First-principles data

Q: What does r2SCAN+U give for TiMnCuO$_4$ in Imma, #74?
A: The shear modulus is 59 GPa and the modulus of elasticity in tension is 158 GPa.

Task: estimate the r2SCAN+U result for Mo$_7$WY$_8$O$_{24}$ in P1, #1.
Answer: shear modulus 69 GPa and modulus of elasticity in tension 185 GPa

Task: estimate the r2SCAN result for V$_5$Ge$_3$ in I4/mcm, #140.
Answer: shear modulus 113 GPa and modulus of elasticity in tension 268 GPa

Q: What does r2SCAN give for IrNi$_3$S$_8$ in P$\bar{3}$m1, #164?
A: The shear modulus is 29 GPa and the modulus of elasticity in tension is 73 GPa.

Task: estimate the r2SCAN result for GaInN$_2$ in Pmc2$_1$, #26.
Answer: shear modulus 78 GPa and modulus of elasticity in tension 202 GPa

Task: estimate the r2SCAN+rVV10 result for Bi$_2$SbSe$_4$ in C2/m, #12.
Answer: shear modulus 10 GPa and modulus of elasticity in tension 27 GPa

Q: What does r2SCAN give for AgLiB$_2$S$_4$ in I$\bar{4}$, #82?
A: The shear modulus is 38 GPa and the modulus of elasticity in tension is 100 GPa.

Task: estimate the r2SCAN result for AlZr$_4$C$_2$ in P6$_3$/mmc, #194.
Answer: shear modulus 77 GPa and modulus of elasticity in tension 192 GPa

Q: What does r2SCAN give for Al$_3$BN$_4$ in Pmn2$_1$, #31?
A: The shear modulus is 158 GPa and the modulus of elasticity in tension is 389 GPa.

Q: What does r2SCAN give for Ir$_2$Co in P$\bar{3}$m1, #164?
A: The shear modulus is 183 GPa and the modulus of elasticity in tension is 459 GPa.

Q: What does r2SCAN give for RhCaGe$_3$ in Pm$\bar{3}$n, #223?
A: The shear modulus is 37 GPa and the modulus of elasticity in tension is 98 GPa.

Q: What does r2SCAN give for Sc$_2$Ba$_3$Te$_2$O$_{12}$ in Pn$\bar{3}$m, #224?
A: The shear modulus is 97 GPa and the modulus of elasticity in tension is 240 GPa.

Q: What does r2SCAN give for Ga$_{15}$ScN$_{16}$ in I$\bar{4}$3m, #217?
A: The shear modulus is 102 GPa and the modulus of elasticity in tension is 261 GPa.

Q: What does PBEsol give for Ti$_5$Ge$_3$ in I4/mcm, #140?
A: The shear modulus is 75 GPa and the modulus of elasticity in tension is 191 GPa.

Q: What does r2SCAN give for RuLa$_3$SbSiO$_2$Br in P4/nmm, #129?
A: The shear modulus is 30 GPa and the modulus of elasticity in tension is 79 GPa.

Task: estimate the r2SCAN result for Co$_5$MnHf$_2$B$_2$ in P4/mbm, #127.
Answer: shear modulus 134 GPa and modulus of elasticity in tension 333 GPa

Q: What does r2SCAN+rVV10 give for Lu2O2Se in P-3m1?
A: The shear modulus is 75 GPa and the modulus of elasticity in tension is 190 GPa.

Q: What does r2SCAN give for V$_{11}$SnS$_{16}$ in P2/m, #10?
A: The shear modulus is 52 GPa and the modulus of elasticity in tension is 126 GPa.

Q: What does r2SCAN give for beta-tin tetraborate?
A: The shear modulus is 126 GPa and the modulus of elasticity in tension is 293 GPa.

Q: What does r2SCAN+rVV10 give for Na2LiBiO4 in P2/c?
A: The shear modulus is 49 GPa and the modulus of elasticity in tension is 121 GPa.

Q: What does r2SCAN give for WSnNaCs$_4$O$_3$F$_9$ in P3m1, #156?
A: The shear modulus is 14 GPa and the modulus of elasticity in tension is 35 GPa.

Q: What does r2SCAN give for BaSi$_4$O$_9$ in Pbcm, #57?
A: The shear modulus is 35 GPa and the modulus of elasticity in tension is 83 GPa.

Task: estimate the r2SCAN result for HZO (HfZrO$_4$) in P2/c, #13.
Answer: shear modulus 45 GPa and modulus of elasticity in tension 125 GPa

Task: estimate the r2SCAN+rVV10 result for InSb$_4$Te$_7$ in P$\bar{3}$m1, #164.
Answer: shear modulus 17 GPa and modulus of elasticity in tension 43 GPa

Q: What does r2SCAN give for Th2Ta2O9 in C2221?
A: The shear modulus is 79 GPa and the modulus of elasticity in tension is 208 GPa.

Task: estimate the r2SCAN result for ZnMoW$_2$ in P4/nmm, #129.
Answer: shear modulus 78 GPa and modulus of elasticity in tension 208 GPa

Task: estimate the r2SCAN result for GaMg$_6$NaS$_8$ in Fm$\bar{3}$m, #225.
Answer: shear modulus 52 GPa and modulus of elasticity in tension 126 GPa

Q: What does r2SCAN+rVV10 give for Ir$_2$Si$_3$S$_3$ in R$\bar{3}$, #148?
A: The shear modulus is 95 GPa and the modulus of elasticity in tension is 235 GPa.

Q: What does r2SCAN+rVV10 give for TiTl$_2$O$_5$ in Pnma, #62?
A: The shear modulus is 43 GPa and the modulus of elasticity in tension is 116 GPa.

Task: estimate the r2SCAN result for Bi$_3$LiO$_8$ in P2$_1$/c, #14.
Answer: shear modulus 54 GPa and modulus of elasticity in tension 140 GPa

Task: estimate the r2SCAN result for CaRb$_2$F$_4$ in I4/mmm, #139.
Answer: shear modulus 19 GPa and modulus of elasticity in tension 50 GPa

Task: estimate the r2SCAN+rVV10 result for Zn$_4$Se$_3$Br$_2$ in I$\bar{4}$m2, #119.
Answer: shear modulus 18 GPa and modulus of elasticity in tension 45 GPa